Calculated properties

Task: estimate the DFT-PBEsol result for TaVO5 [I4mm].
Answer: lattice constant a 5.098 Å, c-axis length 9.174 Å, calculated density 4.343 g/cc and average distance from each atom to its closest neighbor 1.801 Å